Relaxed structures from a DFT study of these cases:
- a 2-atom Au cluster on bare RuAl(110)
- a single Au adatom on bare RuAl(110)
- a 3-atom Au cluster on bare RuAl(110)
- a 4-atom Au cluster on bare RuAl(110)
- a 5-atom Au cluster on bare RuAl(110)
- a 6-atom Au cluster on bare RuAl(110)

They can include metastable forms and reference structures, such as a clean host or a free molecule. Learned potentials proposed many of the starting structures, and made any amorphous part.

A slab (Al32Au5Ru32), relaxed in PBEsol with the first 32 atoms held:
69
Lattice="11.9071 0 0 -5.9535 8.4196 0 0 0 24.8" pbc="T T F"
Al 1.488 0 2
Al 4.465 0 2
Al 7.442 0 2
Al 10.419 0 2
Ru 0 2.105 2
Ru 2.977 2.105 2
Ru 5.954 2.105 2
Ru 8.93 2.105 2
Al -1.488 4.21 2
Al 1.488 4.21 2
Al 4.465 4.21 2
Al 7.442 4.21 2
Ru -2.977 6.315 2
Ru 0 6.315 2
Ru 2.977 6.315 2
Ru 5.954 6.315 2
Ru 0 0 4.105
Ru 2.977 0 4.105
Ru 5.954 0 4.105
Ru 8.93 0 4.105
Al -1.488 2.105 4.105
Al 1.488 2.105 4.105
Al 4.465 2.105 4.105
Al 7.442 2.105 4.105
Ru -2.977 4.21 4.105
Ru 0 4.21 4.105
Ru 2.977 4.21 4.105
Ru 5.954 4.21 4.105
Al -4.465 6.315 4.105
Al -1.488 6.315 4.105
Al 1.488 6.315 4.105
Al 4.465 6.315 4.105
Al 1.488 0.008 6.194
Al 4.466 0.008 6.192
Ru -0.025 2.104 6.195
Ru 2.977 2.114 6.217
Ru 5.979 2.103 6.195
Ru 8.93 2.101 6.201
Al -1.5 4.212 6.162
Al 1.466 4.213 6.193
Al 4.487 4.213 6.194
Al 7.453 4.212 6.162
Ru -2.977 6.325 6.194
Ru -0.021 6.317 6.18
Ru 2.977 6.305 6.203
Ru 5.975 6.318 6.18
Al 1.497 8.415 6.195
Al 4.457 8.415 6.194
Al 1.471 2.162 8.232
Al 4.483 2.164 8.232
Ru 8.928 4.189 8.24
Ru 0.024 0.006 8.297
Ru 5.926 0.005 8.296
Al 7.471 2.05 8.323
Al 10.389 2.054 8.323
Ru -0.079 4.21 8.295
Ru 6.036 4.21 8.294
Ru 2.976 4.298 8.276
Al -4.447 6.307 8.314
Al -1.507 6.303 8.314
Al 1.362 6.338 8.265
Al 4.592 6.337 8.264
Ru -2.975 8.354 8.331
Ru 2.978 8.352 8.302
Au 2.978 6.161 10.201
Au 1.551 0.835 10.389
Au 4.404 0.838 10.39
Au 1.548 3.61 10.437
Au 4.409 3.612 10.436

A slab (Al32Au5Ru32), relaxed in PBEsol with the first 32 atoms held:
69
Lattice="11.9071 0 0 -5.9535 8.4196 0 0 0 24.8" pbc="T T F"
Al 1.488 0 2
Al 4.465 0 2
Al 7.442 0 2
Al 10.419 0 2
Ru 0 2.105 2
Ru 2.977 2.105 2
Ru 5.954 2.105 2
Ru 8.93 2.105 2
Al -1.488 4.21 2
Al 1.488 4.21 2
Al 4.465 4.21 2
Al 7.442 4.21 2
Ru -2.977 6.315 2
Ru 0 6.315 2
Ru 2.977 6.315 2
Ru 5.954 6.315 2
Ru 0 0 4.105
Ru 2.977 0 4.105
Ru 5.954 0 4.105
Ru 8.93 0 4.105
Al -1.488 2.105 4.105
Al 1.488 2.105 4.105
Al 4.465 2.105 4.105
Al 7.442 2.105 4.105
Ru -2.977 4.21 4.105
Ru 0 4.21 4.105
Ru 2.977 4.21 4.105
Ru 5.954 4.21 4.105
Al -4.465 6.315 4.105
Al -1.488 6.315 4.105
Al 1.488 6.315 4.105
Al 4.465 6.315 4.105
Al 1.484 0.003 6.156
Al 4.47 0.012 6.199
Al 7.436 0.003 6.244
Al 10.426 0.002 6.173
Ru 0.001 2.106 6.211
Ru 2.951 2.109 6.189
Ru 5.962 2.105 6.217
Ru 8.941 2.096 6.196
Al -1.487 4.203 6.169
Al 1.481 4.215 6.226
Al 4.47 4.205 6.182
Al 7.444 4.205 6.18
Ru -2.987 6.319 6.184
Ru -0.03 6.32 6.191
Ru 3.003 6.315 6.181
Ru 5.972 6.313 6.181
Al 1.477 6.34 8.148
Ru 0.033 0.008 8.243
Al 4.356 2.083 8.231
Ru -2.964 4.202 8.24
Ru -3.054 8.405 8.244
Al -1.48 2.096 8.311
Al 1.474 2.149 8.321
Al 7.532 2.064 8.29
Ru -0.083 4.227 8.332
Ru 3.031 4.237 8.321
Ru 5.969 4.164 8.281
Al -1.566 6.348 8.288
Al 4.576 6.292 8.266
Al 7.427 6.264 8.292
Ru 3.078 8.389 8.331
Ru 5.889 0.017 8.387
Au 5.836 2.236 10.222
Au 0.035 6.263 10.244
Au 2.983 6.264 10.225
Au 1.489 3.81 10.466
Au 7.544 0.174 10.599

A slab (Al32Au5Ru32), relaxed in PBEsol with the first 32 atoms held:
69
Lattice="11.9071 0 0 -5.9535 8.4196 0 0 0 24.8" pbc="T T F"
Al 1.488 0 2
Al 4.465 0 2
Al 7.442 0 2
Al 10.419 0 2
Ru 0 2.105 2
Ru 2.977 2.105 2
Ru 5.954 2.105 2
Ru 8.93 2.105 2
Al -1.488 4.21 2
Al 1.488 4.21 2
Al 4.465 4.21 2
Al 7.442 4.21 2
Ru -2.977 6.315 2
Ru 0 6.315 2
Ru 2.977 6.315 2
Ru 5.954 6.315 2
Ru 0 0 4.105
Ru 2.977 0 4.105
Ru 5.954 0 4.105
Ru 8.93 0 4.105
Al -1.488 2.105 4.105
Al 1.488 2.105 4.105
Al 4.465 2.105 4.105
Al 7.442 2.105 4.105
Ru -2.977 4.21 4.105
Ru 0 4.21 4.105
Ru 2.977 4.21 4.105
Ru 5.954 4.21 4.105
Al -4.465 6.315 4.105
Al -1.488 6.315 4.105
Al 1.488 6.315 4.105
Al 4.465 6.315 4.105
Al 1.476 0.001 6.191
Al 4.478 0.001 6.192
Ru -0.022 2.106 6.198
Ru 2.977 2.105 6.211
Ru 5.976 2.104 6.198
Ru 8.93 2.105 6.193
Al -1.494 4.217 6.163
Al 1.476 4.209 6.192
Al 4.478 4.209 6.191
Al 7.447 4.216 6.162
Ru -2.977 6.324 6.198
Ru 0 6.315 6.206
Ru 2.977 6.306 6.198
Ru 5.954 6.315 6.205
Al 1.494 8.413 6.163
Al 4.46 8.413 6.162
Al 1.467 2.105 8.245
Al 4.486 2.105 8.245
Ru -2.978 4.216 8.237
Ru 2.978 8.413 8.238
Al 7.452 2.103 8.326
Al 10.409 2.107 8.326
Ru -0.028 4.235 8.3
Ru 5.981 4.234 8.298
Ru 2.978 4.3 8.296
Al -1.48 6.3 8.339
Al 1.481 6.329 8.338
Al 4.475 6.328 8.337
Al 7.433 6.302 8.337
Ru -2.978 8.33 8.296
Ru 0.028 8.395 8.3
Ru 5.926 8.395 8.298
Au 1.48 0.672 10.386
Au 4.472 0.672 10.385
Au 1.481 3.539 10.385
Au 4.473 3.539 10.386
Au 2.977 2.105 12.154

A slab (Al32Au5Ru32, net moment 0.3 μB), relaxed in r2SCAN+rVV10 with the first 32 atoms held:
69
Lattice="11.9071 0 0 -5.9535 8.4196 0 0 0 24.8" pbc="T T F"
Al 1.488 0 2
Al 4.465 0 2
Al 7.442 0 2
Al 10.419 0 2
Ru 0 2.105 2
Ru 2.977 2.105 2
Ru 5.954 2.105 2
Ru 8.93 2.105 2
Al -1.488 4.21 2
Al 1.488 4.21 2
Al 4.465 4.21 2
Al 7.442 4.21 2
Ru -2.977 6.315 2
Ru 0 6.315 2
Ru 2.977 6.315 2
Ru 5.954 6.315 2
Ru 0 0 4.105
Ru 2.977 0 4.105
Ru 5.954 0 4.105
Ru 8.93 0 4.105
Al -1.488 2.105 4.105
Al 1.488 2.105 4.105
Al 4.465 2.105 4.105
Al 7.442 2.105 4.105
Ru -2.977 4.21 4.105
Ru 0 4.21 4.105
Ru 2.977 4.21 4.105
Ru 5.954 4.21 4.105
Al -4.465 6.315 4.105
Al -1.488 6.315 4.105
Al 1.488 6.315 4.105
Al 4.465 6.315 4.105
Al 1.486 0.007 6.198
Al 4.467 0.006 6.197
Ru -0.022 2.105 6.202
Ru 2.977 2.108 6.23
Ru 5.975 2.105 6.202
Ru 8.93 2.105 6.204
Al -1.498 4.212 6.167
Al 1.473 4.211 6.2
Al 4.481 4.211 6.201
Al 7.451 4.212 6.166
Ru -2.977 6.324 6.195
Ru -0.018 6.317 6.181
Ru 2.977 6.307 6.206
Ru 5.971 6.317 6.181
Al 1.498 8.418 6.195
Al 4.456 8.418 6.194
Al 1.468 2.158 8.239
Al 4.485 2.159 8.239
Al 1.375 6.337 8.244
Al 4.58 6.335 8.243
Ru 0.015 0.002 8.319
Ru 5.936 0.001 8.318
Al 7.472 2.052 8.302
Al 10.389 2.055 8.303
Ru -0.077 4.212 8.315
Ru 6.033 4.212 8.315
Ru 8.929 4.192 8.267
Ru 2.976 4.29 8.317
Al -4.45 6.308 8.287
Al -1.504 6.305 8.287
Ru 2.978 8.361 8.329
Ru -2.975 8.353 8.361
Au 2.977 6.187 10.21
Au 1.534 0.829 10.424
Au 4.421 0.83 10.424
Au 1.534 3.616 10.479
Au 4.42 3.618 10.478

A slab (Al32Au5Ru32), relaxed in RPBE with the first 32 atoms held:
69
Lattice="11.9071 0 0 -5.9535 8.4196 0 0 0 24.8" pbc="T T F"
Al 1.488 0 2
Al 4.465 0 2
Al 7.442 0 2
Al 10.419 0 2
Ru 0 2.105 2
Ru 2.977 2.105 2
Ru 5.954 2.105 2
Ru 8.93 2.105 2
Al -1.488 4.21 2
Al 1.488 4.21 2
Al 4.465 4.21 2
Al 7.442 4.21 2
Ru -2.977 6.315 2
Ru 0 6.315 2
Ru 2.977 6.315 2
Ru 5.954 6.315 2
Ru 0 0 4.105
Ru 2.977 0 4.105
Ru 5.954 0 4.105
Ru 8.93 0 4.105
Al -1.488 2.105 4.105
Al 1.488 2.105 4.105
Al 4.465 2.105 4.105
Al 7.442 2.105 4.105
Ru -2.977 4.21 4.105
Ru 0 4.21 4.105
Ru 2.977 4.21 4.105
Ru 5.954 4.21 4.105
Al -4.465 6.315 4.105
Al -1.488 6.315 4.105
Al 1.488 6.315 4.105
Al 4.465 6.315 4.105
Ru 8.93 2.102 6.245
Al -1.497 4.211 6.215
Al 7.45 4.211 6.215
Ru -2.977 6.326 6.245
Ru -0.016 6.314 6.23
Ru 5.969 6.314 6.23
Al 1.497 8.415 6.24
Al 4.457 8.415 6.239
Al 1.491 0.007 6.256
Al 4.463 0.007 6.256
Ru -0.018 2.105 6.25
Ru 2.977 2.112 6.284
Ru 5.971 2.105 6.25
Al 1.482 4.208 6.267
Al 4.472 4.208 6.267
Ru 2.977 6.301 6.254
Al 1.476 2.135 8.383
Al 4.477 2.137 8.382
Al 7.474 2.058 8.411
Al 10.387 2.06 8.411
Ru -0.073 4.202 8.402
Ru 6.028 4.202 8.404
Ru 8.929 4.195 8.351
Al -4.452 6.309 8.405
Al -1.502 6.307 8.405
Al 1.388 6.321 8.355
Al 4.566 6.32 8.355
Ru -5.946 8.418 8.399
Ru -0.009 8.418 8.399
Ru 2.978 8.367 8.403
Ru 2.976 4.281 8.464
Ru -2.975 8.362 8.472
Au 2.977 6.253 10.402
Au 1.486 0.723 10.621
Au 4.473 0.728 10.62
Au 1.487 3.6 10.667
Au 4.469 3.605 10.665

A slab (Al32Au5Ru32, net moment 0.9 μB), relaxed in r2SCAN+rVV10 with the first 32 atoms held:
69
Lattice="11.9071 0 0 -5.9535 8.4196 0 0 0 24.8" pbc="T T F"
Al 1.488 0 2
Al 4.465 0 2
Al 7.442 0 2
Al 10.419 0 2
Ru 0 2.105 2
Ru 2.977 2.105 2
Ru 5.954 2.105 2
Ru 8.93 2.105 2
Al -1.488 4.21 2
Al 1.488 4.21 2
Al 4.465 4.21 2
Al 7.442 4.21 2
Ru -2.977 6.315 2
Ru 0 6.315 2
Ru 2.977 6.315 2
Ru 5.954 6.315 2
Ru 0 0 4.105
Ru 2.977 0 4.105
Ru 5.954 0 4.105
Ru 8.93 0 4.105
Al -1.488 2.105 4.105
Al 1.488 2.105 4.105
Al 4.465 2.105 4.105
Al 7.442 2.105 4.105
Ru -2.977 4.21 4.105
Ru 0 4.21 4.105
Ru 2.977 4.21 4.105
Ru 5.954 4.21 4.105
Al -4.465 6.315 4.105
Al -1.488 6.315 4.105
Al 1.488 6.315 4.105
Al 4.465 6.315 4.105
Al 1.478 0.001 6.196
Al 4.476 0.001 6.195
Ru -0.019 2.105 6.206
Ru 2.977 2.105 6.227
Ru 5.973 2.105 6.206
Ru 8.93 2.105 6.196
Al -1.497 4.215 6.165
Al 1.478 4.209 6.195
Al 4.476 4.209 6.195
Al 7.45 4.215 6.165
Ru -2.977 6.324 6.196
Ru 0 6.315 6.202
Ru 2.977 6.306 6.196
Ru 5.954 6.315 6.202
Al 1.497 8.415 6.166
Al 4.457 8.415 6.165
Al 1.463 2.105 8.252
Al 4.491 2.105 8.252
Al 7.455 2.104 8.312
Al 10.406 2.106 8.312
Ru -2.977 4.216 8.266
Ru -0.028 4.236 8.317
Ru 5.983 4.236 8.317
Ru 2.977 4.301 8.327
Al -1.481 6.299 8.306
Al 1.481 6.33 8.306
Al 4.473 6.329 8.305
Al 7.434 6.3 8.306
Ru -2.976 8.329 8.327
Ru 0.028 8.393 8.317
Ru 2.977 8.413 8.266
Ru 5.925 8.394 8.318
Au 1.471 0.671 10.418
Au 4.484 0.67 10.418
Au 1.47 3.541 10.418
Au 4.484 3.542 10.418
Au 2.977 2.107 12.199

A slab (Al32Au5Ru32), relaxed in RPBE with the first 32 atoms held:
69
Lattice="11.9071 0 0 -5.9535 8.4196 0 0 0 24.8" pbc="T T F"
Al 1.488 0 2
Al 4.465 0 2
Al 7.442 0 2
Al 10.419 0 2
Ru 0 2.105 2
Ru 2.977 2.105 2
Ru 5.954 2.105 2
Ru 8.93 2.105 2
Al -1.488 4.21 2
Al 1.488 4.21 2
Al 4.465 4.21 2
Al 7.442 4.21 2
Ru -2.977 6.315 2
Ru 0 6.315 2
Ru 2.977 6.315 2
Ru 5.954 6.315 2
Ru 0 0 4.105
Ru 2.977 0 4.105
Ru 5.954 0 4.105
Ru 8.93 0 4.105
Al -1.488 2.105 4.105
Al 1.488 2.105 4.105
Al 4.465 2.105 4.105
Al 7.442 2.105 4.105
Ru -2.977 4.21 4.105
Ru 0 4.21 4.105
Ru 2.977 4.21 4.105
Ru 5.954 4.21 4.105
Al -4.465 6.315 4.105
Al -1.488 6.315 4.105
Al 1.488 6.315 4.105
Al 4.465 6.315 4.105
Ru 8.93 2.105 6.241
Al -1.493 4.216 6.213
Al 7.447 4.216 6.214
Ru -2.977 6.326 6.248
Ru 2.977 6.304 6.248
Al 1.493 8.414 6.214
Al 4.46 8.413 6.213
Al 1.481 0.002 6.252
Al 4.472 0.002 6.252
Ru -0.016 2.105 6.257
Ru 2.977 2.105 6.277
Ru 5.97 2.105 6.257
Al 1.481 4.208 6.252
Al 4.472 4.208 6.252
Ru 0 6.315 6.253
Ru 5.954 6.315 6.253
Ru -2.977 4.219 8.347
Ru 2.977 8.41 8.347
Al 1.468 2.105 8.391
Al 4.486 2.105 8.391
Al 7.456 2.104 8.424
Al 10.404 2.105 8.424
Ru -0.03 4.23 8.41
Ru 5.984 4.23 8.41
Ru 2.976 4.277 8.429
Al -1.481 6.308 8.428
Al 1.481 6.321 8.428
Al 4.473 6.32 8.428
Al 7.435 6.309 8.427
Ru -2.976 8.351 8.429
Ru 0.029 8.399 8.409
Ru 5.923 8.399 8.41
Au 1.45 0.624 10.608
Au 4.504 0.625 10.608
Au 1.449 3.583 10.608
Au 4.503 3.584 10.607
Au 2.977 2.107 12.452

A slab (Al32Au6Ru32), relaxed in PBEsol with the first 32 atoms held:
70
Lattice="11.9071 0 0 -5.9535 8.4196 0 0 0 24.8" pbc="T T F"
Al 1.488 0 2
Al 4.465 0 2
Al 7.442 0 2
Al 10.419 0 2
Ru 0 2.105 2
Ru 2.977 2.105 2
Ru 5.954 2.105 2
Ru 8.93 2.105 2
Al -1.488 4.21 2
Al 1.488 4.21 2
Al 4.465 4.21 2
Al 7.442 4.21 2
Ru -2.977 6.315 2
Ru 0 6.315 2
Ru 2.977 6.315 2
Ru 5.954 6.315 2
Ru 0 0 4.105
Ru 2.977 0 4.105
Ru 5.954 0 4.105
Ru 8.93 0 4.105
Al -1.488 2.105 4.105
Al 1.488 2.105 4.105
Al 4.465 2.105 4.105
Al 7.442 2.105 4.105
Ru -2.977 4.21 4.105
Ru 0 4.21 4.105
Ru 2.977 4.21 4.105
Ru 5.954 4.21 4.105
Al -4.465 6.315 4.105
Al -1.488 6.315 4.105
Al 1.488 6.315 4.105
Al 4.465 6.315 4.105
Al 1.488 4.205 6.146
Al 4.469 0 6.18
Al 7.442 0.002 6.2
Al 10.415 0 6.179
Ru 0.014 2.103 6.193
Ru 2.963 2.104 6.194
Ru 5.938 2.109 6.191
Ru 8.946 2.11 6.191
Al -1.494 4.207 6.197
Al 4.472 4.207 6.197
Ru -2.953 6.312 6.191
Ru 0.013 6.309 6.185
Ru 2.963 6.309 6.185
Ru 5.93 6.314 6.192
Al -4.465 8.413 6.217
Al 7.442 4.21 6.258
Al 7.441 2.139 8.183
Ru 0.077 4.231 8.243
Ru 2.9 4.231 8.242
Al 7.442 6.263 8.163
Ru 5.931 0.027 8.286
Ru 8.954 0.028 8.286
Al -1.391 2.128 8.264
Al 1.488 2.067 8.305
Al 4.368 2.128 8.263
Al -1.404 6.307 8.271
Al 4.381 6.306 8.271
Al 1.489 6.403 8.286
Ru -2.93 8.395 8.317
Ru 5.907 8.395 8.316
Ru -2.892 4.215 8.39
Ru 5.869 4.215 8.39
Au 5.918 1.99 10.229
Au 8.964 1.988 10.229
Au -2.969 6.428 10.249
Au 5.946 6.427 10.249
Au 1.488 0.456 10.462
Au 7.442 4.195 10.733

A slab (Al32Au6Ru32), relaxed in PBEsol with the first 32 atoms held:
70
Lattice="11.9071 0 0 -5.9535 8.4196 0 0 0 24.8" pbc="T T F"
Al 1.488 0 2
Al 4.465 0 2
Al 7.442 0 2
Al 10.419 0 2
Ru 0 2.105 2
Ru 2.977 2.105 2
Ru 5.954 2.105 2
Ru 8.93 2.105 2
Al -1.488 4.21 2
Al 1.488 4.21 2
Al 4.465 4.21 2
Al 7.442 4.21 2
Ru -2.977 6.315 2
Ru 0 6.315 2
Ru 2.977 6.315 2
Ru 5.954 6.315 2
Ru 0 0 4.105
Ru 2.977 0 4.105
Ru 5.954 0 4.105
Ru 8.93 0 4.105
Al -1.488 2.105 4.105
Al 1.488 2.105 4.105
Al 4.465 2.105 4.105
Al 7.442 2.105 4.105
Ru -2.977 4.21 4.105
Ru 0 4.21 4.105
Ru 2.977 4.21 4.105
Ru 5.954 4.21 4.105
Al -4.465 6.315 4.105
Al -1.488 6.315 4.105
Al 1.488 6.315 4.105
Al 4.465 6.315 4.105
Ru 8.93 2.099 6.142
Ru 0.032 2.11 6.18
Ru 2.979 2.109 6.172
Ru 5.922 2.108 6.181
Al -1.487 4.218 6.222
Al 1.488 4.225 6.168
Al 4.472 4.223 6.18
Al 7.435 4.222 6.197
Ru -2.973 6.313 6.218
Ru -0.005 6.313 6.232
Ru 2.979 6.325 6.231
Ru 5.952 6.316 6.216
Al -4.466 8.411 6.165
Al -1.49 8.412 6.173
Al 1.466 8.412 6.196
Al 4.491 8.414 6.207
Al 7.47 2.118 8.141
Al 10.4 2.101 8.134
Ru 2.974 4.246 8.234
Ru -2.991 8.377 8.233
Ru 5.894 0.012 8.311
Ru 8.921 0.011 8.286
Al 1.568 2.104 8.291
Al 4.373 2.102 8.294
Ru 0.067 4.182 8.321
Ru 5.915 4.173 8.303
Ru 8.904 4.205 8.342
Al 1.453 6.321 8.349
Al 4.506 6.314 8.34
Al 7.422 6.266 8.313
Ru -5.866 8.417 8.327
Al -1.475 6.299 8.351
Au 6.066 2.048 10.197
Au -0.107 2.058 10.214
Au 8.913 2.146 10.33
Au -1.478 4.572 10.482
Au 1.552 7.993 10.487
Au 4.413 8.02 10.474

A slab (Al32Au6Ru32), relaxed in PBEsol with the first 32 atoms held:
70
Lattice="11.9071 0 0 -5.9535 8.4196 0 0 0 24.8" pbc="T T F"
Al 1.488 0 2
Al 4.465 0 2
Al 7.442 0 2
Al 10.419 0 2
Ru 0 2.105 2
Ru 2.977 2.105 2
Ru 5.954 2.105 2
Ru 8.93 2.105 2
Al -1.488 4.21 2
Al 1.488 4.21 2
Al 4.465 4.21 2
Al 7.442 4.21 2
Ru -2.977 6.315 2
Ru 0 6.315 2
Ru 2.977 6.315 2
Ru 5.954 6.315 2
Ru 0 0 4.105
Ru 2.977 0 4.105
Ru 5.954 0 4.105
Ru 8.93 0 4.105
Al -1.488 2.105 4.105
Al 1.488 2.105 4.105
Al 4.465 2.105 4.105
Al 7.442 2.105 4.105
Ru -2.977 4.21 4.105
Ru 0 4.21 4.105
Ru 2.977 4.21 4.105
Ru 5.954 4.21 4.105
Al -4.465 6.315 4.105
Al -1.488 6.315 4.105
Al 1.488 6.315 4.105
Al 4.465 6.315 4.105
Al 4.473 0.01 6.178
Al 7.443 0.014 6.164
Al 10.386 0.006 6.171
Ru 0.006 2.087 6.212
Ru 2.973 2.097 6.216
Ru 5.96 2.123 6.212
Ru 8.927 2.114 6.216
Al -1.48 4.2 6.179
Al 1.49 4.196 6.163
Al 4.433 4.205 6.172
Al 7.466 4.219 6.196
Ru -2.946 6.314 6.199
Ru 0.014 6.315 6.181
Ru 2.955 6.315 6.189
Ru 5.931 6.315 6.185
Al -4.44 8.411 6.196
Ru 6 0.028 8.237
Ru 0.05 4.181 8.238
Al 4.431 6.314 8.248
Al 7.379 6.316 8.208
Ru 8.912 0.02 8.306
Ru 11.858 0.057 8.253
Al -1.51 2.146 8.338
Al 4.444 2.067 8.337
Ru -2.928 4.239 8.322
Ru 2.956 4.19 8.305
Ru 5.907 4.154 8.254
Al -1.385 6.312 8.308
Al 1.492 6.316 8.307
Ru -2.925 8.389 8.323
Al 1.524 2.074 8.378
Al 7.477 2.132 8.379
Au -3.029 6.313 10.245
Au 4.534 4.88 10.406
Au 4.536 7.745 10.407
Au 1.378 0.22 10.463
Au 7.333 3.983 10.465
Au 6.498 6.312 11.672

A slab (Al32Au6Ru32), relaxed in r2SCAN+rVV10 with the first 32 atoms held:
70
Lattice="11.9071 0 0 -5.9535 8.4196 0 0 0 24.8" pbc="T T F"
Al 1.488 0 2
Al 4.465 0 2
Al 7.442 0 2
Al 10.419 0 2
Ru 0 2.105 2
Ru 2.977 2.105 2
Ru 5.954 2.105 2
Ru 8.93 2.105 2
Al -1.488 4.21 2
Al 1.488 4.21 2
Al 4.465 4.21 2
Al 7.442 4.21 2
Ru -2.977 6.315 2
Ru 0 6.315 2
Ru 2.977 6.315 2
Ru 5.954 6.315 2
Ru 0 0 4.105
Ru 2.977 0 4.105
Ru 5.954 0 4.105
Ru 8.93 0 4.105
Al -1.488 2.105 4.105
Al 1.488 2.105 4.105
Al 4.465 2.105 4.105
Al 7.442 2.105 4.105
Ru -2.977 4.21 4.105
Ru 0 4.21 4.105
Ru 2.977 4.21 4.105
Ru 5.954 4.21 4.105
Al -4.465 6.315 4.105
Al -1.488 6.315 4.105
Al 1.488 6.315 4.105
Al 4.465 6.315 4.105
Al 1.488 4.206 6.148
Al 4.47 0 6.18
Al 10.414 0 6.18
Ru 0.013 2.107 6.199
Ru 2.964 2.107 6.199
Ru 5.94 2.106 6.198
Ru 8.944 2.106 6.198
Al -1.496 4.207 6.202
Al 4.473 4.207 6.202
Ru -2.956 6.316 6.197
Ru 0.013 6.305 6.191
Ru 2.964 6.305 6.191
Ru 5.933 6.316 6.197
Al -4.465 8.416 6.218
Al 1.488 8.419 6.205
Al 7.442 4.208 6.26
Al -1.397 2.134 8.244
Al 4.374 2.133 8.244
Al 7.442 2.134 8.183
Al 7.442 6.263 8.159
Ru 5.921 0.025 8.318
Ru 8.963 0.025 8.317
Al 1.488 2.062 8.289
Ru 0.082 4.232 8.276
Ru 2.895 4.232 8.276
Al -1.411 6.302 8.253
Al 4.387 6.302 8.253
Al 1.488 6.41 8.272
Ru -2.926 8.398 8.346
Ru 5.902 8.398 8.346
Ru -2.895 4.214 8.405
Ru 5.872 4.214 8.405
Au 5.894 2.002 10.244
Au 8.989 2.001 10.244
Au -2.954 6.425 10.26
Au 5.931 6.425 10.259
Au 1.488 0.492 10.496
Au 7.442 4.198 10.789

A slab (Al32Au6Ru32), relaxed in RPBE with the first 32 atoms held:
70
Lattice="11.9071 0 0 -5.9535 8.4196 0 0 0 24.8" pbc="T T F"
Al 1.488 0 2
Al 4.465 0 2
Al 7.442 0 2
Al 10.419 0 2
Ru 0 2.105 2
Ru 2.977 2.105 2
Ru 5.954 2.105 2
Ru 8.93 2.105 2
Al -1.488 4.21 2
Al 1.488 4.21 2
Al 4.465 4.21 2
Al 7.442 4.21 2
Ru -2.977 6.315 2
Ru 0 6.315 2
Ru 2.977 6.315 2
Ru 5.954 6.315 2
Ru 0 0 4.105
Ru 2.977 0 4.105
Ru 5.954 0 4.105
Ru 8.93 0 4.105
Al -1.488 2.105 4.105
Al 1.488 2.105 4.105
Al 4.465 2.105 4.105
Al 7.442 2.105 4.105
Ru -2.977 4.21 4.105
Ru 0 4.21 4.105
Ru 2.977 4.21 4.105
Ru 5.954 4.21 4.105
Al -4.465 6.315 4.105
Al -1.488 6.315 4.105
Al 1.488 6.315 4.105
Al 4.465 6.315 4.105
Al 4.462 0 6.24
Al 10.422 0 6.24
Ru 0.012 2.105 6.24
Ru 2.965 2.105 6.24
Ru 5.947 2.107 6.249
Ru 8.937 2.107 6.249
Al 1.488 4.208 6.206
Ru -2.962 6.311 6.25
Ru 0.009 6.311 6.234
Ru 2.967 6.311 6.234
Ru 5.939 6.311 6.25
Al 7.442 0 6.252
Al -1.5 4.207 6.254
Al 4.477 4.207 6.253
Al 7.442 4.208 6.321
Al -4.465 8.414 6.276
Al -1.404 2.126 8.335
Al 4.381 2.126 8.335
Al 7.442 2.131 8.327
Al 7.442 6.272 8.293
Ru 5.933 0.024 8.396
Ru 8.951 0.024 8.395
Al 1.488 2.081 8.383
Ru 0.061 4.234 8.358
Ru 2.916 4.234 8.358
Al -1.422 6.312 8.353
Al 4.398 6.312 8.353
Al 1.488 6.392 8.372
Ru -2.947 8.402 8.448
Ru 5.924 8.402 8.448
Ru -2.906 4.212 8.519
Ru 5.883 4.212 8.519
Au 5.811 1.973 10.437
Au 9.073 1.973 10.437
Au -2.897 6.432 10.455
Au 5.874 6.432 10.454
Au 1.489 0.578 10.668
Au 7.442 4.177 10.994

A slab (Al32Au6Ru32, net moment 0.3 μB), relaxed in r2SCAN+rVV10 with the first 32 atoms held:
70
Lattice="11.9071 0 0 -5.9535 8.4196 0 0 0 24.8" pbc="T T F"
Al 1.488 0 2
Al 4.465 0 2
Al 7.442 0 2
Al 10.419 0 2
Ru 0 2.105 2
Ru 2.977 2.105 2
Ru 5.954 2.105 2
Ru 8.93 2.105 2
Al -1.488 4.21 2
Al 1.488 4.21 2
Al 4.465 4.21 2
Al 7.442 4.21 2
Ru -2.977 6.315 2
Ru 0 6.315 2
Ru 2.977 6.315 2
Ru 5.954 6.315 2
Ru 0 0 4.105
Ru 2.977 0 4.105
Ru 5.954 0 4.105
Ru 8.93 0 4.105
Al -1.488 2.105 4.105
Al 1.488 2.105 4.105
Al 4.465 2.105 4.105
Al 7.442 2.105 4.105
Ru -2.977 4.21 4.105
Ru 0 4.21 4.105
Ru 2.977 4.21 4.105
Ru 5.954 4.21 4.105
Al -4.465 6.315 4.105
Al -1.488 6.315 4.105
Al 1.488 6.315 4.105
Al 4.465 6.315 4.105
Al 4.474 0.011 6.181
Al 7.44 0.013 6.167
Al 10.389 0.004 6.177
Ru 0.006 2.087 6.214
Ru 2.974 2.1 6.217
Ru 5.96 2.123 6.214
Ru 8.927 2.11 6.217
Al -1.479 4.199 6.182
Al 1.487 4.197 6.166
Al 4.436 4.206 6.178
Al 7.466 4.218 6.198
Ru -2.946 6.315 6.202
Ru 0.012 6.315 6.188
Ru 2.957 6.315 6.201
Ru 5.931 6.315 6.193
Al -4.441 8.412 6.199
Al 7.388 6.316 8.19
Ru 5.998 0.027 8.269
Ru 8.909 0.018 8.327
Ru 11.862 0.055 8.285
Al -1.51 2.144 8.312
Al 4.444 2.068 8.312
Ru -2.928 4.235 8.339
Ru 0.047 4.182 8.269
Ru 2.953 4.193 8.327
Ru 5.91 4.156 8.285
Al -1.392 6.313 8.295
Al 1.486 6.316 8.295
Al 4.434 6.314 8.25
Ru -2.926 8.394 8.34
Al 1.524 2.074 8.355
Al 7.477 2.134 8.356
Au -3.032 6.313 10.25
Au 4.524 4.882 10.439
Au 4.525 7.744 10.439
Au 1.388 0.253 10.504
Au 7.342 3.952 10.504
Au 6.503 6.313 11.712
